one Ne atom on free-standing monolayer 1H-WSe2 with two Se vacancies, one in each face and as close as they can be (activated complex for permeation) was studied in r²SCAN+rVV10 (remark: bonds of the sheet break open; new bonds form within the sheet), where its strain energy of the sheet equals 3.65 eV and its total spin moment Ms equals 0.00 μ_B.
Within r²SCAN, an oxygen divacancy (V_O–V_O) in hafnium oxide (HfO2) in #29 (lowest formation energy configuration for each q) (remark: not checked against measurements) is found to have a relaxation volume in charge state +1 with the Fermi level at the valence band maximum of -2.8 Å^3 and an Ω_rel for q = +1 with EF at the conduction-band minimum of -1.0 Å^3.